Simulation summary

formula  symmetry  theory  calculated electronic band gap [eV]
InSc2Ga3N6  P3m1  HSE06  1.8